* reaction Mo(N(CH3)2)3* → Mo(N(CH3)2)2* + N(CH3)2* on Mo(321): harmonic transition-state theory on r2SCAN+rVV10//rev-vdW-DF2 (remark: the same calculation in rev-vdW-DF2 missed its lab check on barriers) 200 °C forward rate constant, log10(k/s⁻¹) 12.6, 300 °C forward rate constant, log10(k/s⁻¹) 12.7, 400 °C forward rate constant, log10(k/s⁻¹) 12.7, log10 of the backward rate constant in site⁻¹ s⁻¹ at 300 °C and unit coverages 0.3
* gaseous PtOBr2, name: dibromooxoplatinum: ωB97M-V//ωB97X-D3(BJ) (remark: a ground state's spin is unsure) ground-state 2S + 1 value 3
* amorphous ternary oxide containing indium and zinc in a mole ratio of 2 to 1, In atom (bonded to 5 O; 3.56 Å from the defect) at an O vacancy holding one H (charge +1; as H on metal; the missing O was bonded to 4 In; nearest metals In at 2.1 Å, In at 2.2 Å, In at 2.6 Å, In at 3.0 Å and In at 3.5 Å): HSE06 on r2SCAN geometries (remark: such values missed their lab check, which had only other elements; a learned potential made the glass) ¹¹⁵In nuclear quadrupole coupling constant (C_Q) 352 MHz
* dissociative electron attachment to gas-phase TeI yielding I⁻ and Te: B2GP-PLYP-D3(BJ)//ωB97X-D3(BJ) (remark: not checked against measurements) thermodynamic threshold (T = 0 K) -1.13 eV
* polar orthorhombic ZrO2 with Ce substituting for 12.5% of the cations, σ = 0, Zr28Ce4O64 SQS (one configuration), homogeneous P reversal through Pbcm, O anions traversing the metal planes: DFT-PBEsol (remark: not checked against measurements) activation barrier for ferroelectric switching 135.1 meV per formula unit, relative energy of the reversed state (initial state = 0, dopants not redistributed) -0.2 meV per formula unit, P_s along c (ΔP/2) 71.0 μC/cm2
* TaCl4I → TaCl4 + I (gas phase): CCSD(T)//ωB97X-D3(BJ) (remark: not checked against measurements; includes a large, rough spin-orbit shift) bond dissociation energy at 0 K 2.11 eV
* organosilicate glass (SiCOH) with two methyl groups to three Si (modelled as Si27C18O45H54), one Ne atom, at one cell's bottleneck, in a ring of 13 Si and 13 O atoms, centred 1.42 Å from the nearest atom of the undisturbed glass, closest contact Ne to H 2.31 Å: r2SCAN+rVV10 (remark: the glass is a bond-switching model) hop length 5.4 angstrom, maximum displacement of any glass atom between the initial and final states of the hop 1.2 angstrom, activation energy for that single hop out of the shallower well (coarser computational settings) 0.10 eV, ΔE‡ for that one hop from the deeper to the shallower site (coarser settings) 0.25 eV
* a-SiO2 with an OH site density of 4.1 sites/nm², reaction [C2H3O2]* + RuCp2 → C5H5* + [C2H3O2]Ru(C5H5) (RuCp2 = bis(cyclopentadienyl)ruthenium) at a full inhibitor layer of acetic acid (bound by AcOH + OH* → C2H3O2* + H2O; 3.4 per nm²), A = 1.45 nm² per cell: r2SCAN+rVV10 (remark: not checked against measurements; one patch of a glass that a learned potential made; the separated products may be too high; the slab has a lower form) reaction energy from the separated reactants to the separated products 2.72 eV